First-principles data

crystal  case  theory  remark  initial-state zinc 1s core-electron binding energy minus its mean value in the film without defects [eV]  initial-state Zn 1s core-level binding energy shift relative to the same atom in the defect-free structure [eV]
amorphous In-Ga-Zn oxide (In:Ga:Zn = 4:2:3)  Zn atom (bonded to 4 O; 2.37 Å from the defect) at interstitial H (charge -1; as a hydroxyl; nearest metals Zn at 2.4 Å, Zn at 2.6 Å, Ga at 2.7 Å, In at 2.8 Å and In at 2.8 Å)  r²SCAN  not checked against measurements; a learned potential made the glass; metals trap two of the electrons, and in HSE06 such forms are almost never as stable as charge +1; without the cell's charged background, about 0.2 eV higher per unit of positive charge; with the core hole its sign may differ  0.10  -0.56
amorphous In-Ga-Zn-O (In:Ga:Zn = 2:1:1)  Zn atom (bonded to 4 O; 3.86 Å from the defect) at interstitial H (charge -1; as H on metal; nearest metals Zn at 1.7 Å, Zn at 1.8 Å, In at 2.1 Å, In at 3.1 Å and In at 3.3 Å)  r²SCAN  not checked against measurements; a learned potential made the glass; usually not the lowest form at this charge; without the cell's charged background, about 0.2 eV higher per unit of positive charge; with the core hole its sign may differ  0.20  -0.12
amorphous InGaZnO4 of low density (5.53 g/cm³)  Zn atom (bonded to 4 O; 2.89 Å from the defect) at interstitial H (charge -1; as a hydroxyl; nearest metals Ga at 2.2 Å, Zn at 2.4 Å, In at 2.7 Å, Ga at 2.8 Å and Zn at 2.9 Å)  r²SCAN  not checked against measurements; a learned potential made the glass; metals trap two of the electrons, and in HSE06 such forms are almost never as stable as charge +1; includes a lasting rearrangement of the glass; without the cell's charged background, about 0.2 eV higher per unit of positive charge; with the core hole its sign may differ  0.12  0.08
amorphous indium zinc oxide with an atomic In:Zn ratio of 1:5  Zn atom (bonded to 3 O and 1 H; to 4 O without the defect; 1.98 Å from the defect) at an O vacancy holding two H (charge 0; as two H on metals; the missing O was bonded to 1 In and 3 Zn; nearest metals Zn at 2.0 Å, Zn at 2.1 Å, In at 2.4 Å, Zn at 2.6 Å and Zn at 2.6 Å)  r²SCAN  not checked against measurements; a learned potential made the glass; with the core hole its sign may differ  0.57  0.84
amorphous indium zinc oxide with an atomic In:Zn ratio of 1:3  Zn atom (bonded to 4 O; 3.99 Å from the defect) at an O vacancy (charge +2; the missing O was bonded to 1 In and 3 Zn; nearest metals Zn at 2.0 Å, Zn at 2.3 Å, In at 2.6 Å, Zn at 2.7 Å and Zn at 3.3 Å)  r²SCAN  not checked against measurements; a learned potential made the glass; without the cell's charged background, about 0.2 eV higher per unit of positive charge; with the core hole its sign may differ  0.12  -0.32
amorphous In-Ga-Zn-O (In:Ga:Zn = 1:1:4)  Zn atom (neighbours O at 1.93, 1.94 and 2.12 Å; H at 1.64 Å; nearest metal Zn at 2.90 Å; 1.64 Å from the defect) at an O vacancy holding one H (charge +1; as H on metal; the missing O was bonded to 4 Zn; nearest metals Zn at 2.1 Å, Zn at 2.3 Å, Zn at 2.4 Å, Zn at 2.6 Å and Zn at 3.3 Å)  r²SCAN  not checked against measurements; a learned potential made the glass; includes a lasting rearrangement of the glass; without the cell's charged background, about 0.2 eV higher per unit of positive charge; with the core hole its sign may differ  0.69  0.70
amorphous indium zinc oxide with an atomic In:Zn ratio of 1:1  Zn atom (bonded to 4 O; 3.87 Å from the defect) at interstitial H (charge +1; as a hydroxyl; nearest metals Zn at 2.4 Å, In at 2.5 Å, Zn at 2.6 Å, In at 2.7 Å and Zn at 2.7 Å)  r²SCAN  not checked against measurements; a learned potential made the glass; includes a lasting rearrangement of the glass; without the cell's charged background, about 0.2 eV higher per unit of positive charge; with the core hole its sign may differ  0.01  -0.05
amorphous In-Ga-Zn-O (In:Ga:Zn = 1:3:6)  Zn atom (bonded to 5 O; 3.75 Å from the defect) at an O vacancy holding two H (charge +2; as one H on metal and a hydroxyl; the missing O was bonded to 1 Ga and 3 Zn; nearest metals Ga at 1.7 Å, Zn at 2.0 Å, Zn at 2.1 Å, Zn at 2.4 Å and Ga at 3.3 Å)  r²SCAN  not checked against measurements; a learned potential made the glass; includes a lasting rearrangement of the glass; without the cell's charged background, about 0.2 eV higher per unit of positive charge; with the core hole its sign may differ  -0.29  0.24
amorphous In-Ga-Zn oxide (In:Ga:Zn = 1:3:2)  Zn atom (bonded to 4 O; to 5 O without the defect; 2.74 Å from the defect) at an O vacancy (charge 0; the missing O was bonded to 1 In, 1 Ga and 2 Zn; nearest metals Ga at 1.4 Å, Zn at 1.4 Å, In at 2.5 Å, Zn at 2.7 Å and Zn at 3.4 Å)  r²SCAN  not checked against measurements; a learned potential made the glass; with the core hole its sign may differ  0.60  0.41
amorphous In-Ga-Zn-O (In:Ga:Zn = 1:1:2)  Zn atom (with a share of the trapped electrons; neighbours O at 1.94, 2.02 and 2.02 Å; nearest metal In at 2.66 Å; 1.62 Å from the defect) at an O vacancy (charge 0; the missing O was bonded to 1 In, 1 Ga and 2 Zn; nearest metals Zn at 1.6 Å, In at 1.9 Å, Zn at 2.3 Å, Ga at 2.5 Å and Zn at 3.2 Å)  r²SCAN  not checked against measurements; a learned potential made the glass; it may ionize in a larger cell; includes a lasting rearrangement of the glass; with the core hole its sign may differ  0.45  0.27
amorphous In-Ga-Zn-O (In:Ga:Zn = 5:1:6)  Zn atom (bonded to 4 O; 3.50 Å from the defect) at an O vacancy holding one H (charge -1; as H on metal; the missing O was bonded to 2 In and 2 Zn; nearest metals In at 1.6 Å, In at 1.9 Å, In at 2.5 Å, Zn at 2.5 Å and Zn at 2.8 Å)  r²SCAN  not checked against measurements; a learned potential made the glass; it may ionize in a larger cell; metals trap two of the electrons, and in HSE06 such forms are almost never as stable as charge +1; includes a lasting rearrangement of the glass; without the cell's charged background, about 0.2 eV higher per unit of positive charge; with the core hole its sign may differ  -0.17  0.02
amorphous In-Ga-Zn-O (In:Ga:Zn = 3:1:2)  Zn atom (bonded to 4 O; 3.43 Å from the defect) at an O vacancy (charge +2; the missing O was bonded to 1 In and 3 Zn; nearest metals Zn at 2.2 Å, In at 2.3 Å, Zn at 2.5 Å, Zn at 2.5 Å and Zn at 3.4 Å)  r²SCAN  not checked against measurements; a learned potential made the glass; without the cell's charged background, about 0.2 eV higher per unit of positive charge; with the core hole its sign may differ  0.07  -0.03